Calculated properties

When monoclinic CdMg₂MnSeTe₃ (Pm) (at the lattice parameters of Mg₂CdHgSeTe₃) is calculated with HSE06, the calculated E_gap is 2.05 eV.